First-principles data

Crystal; Space group; System; Theory; Surface formation energy [J/m^2]
WMoSe4; No. 187; (11-28) surface plane; r2SCAN+rVV10; 1.07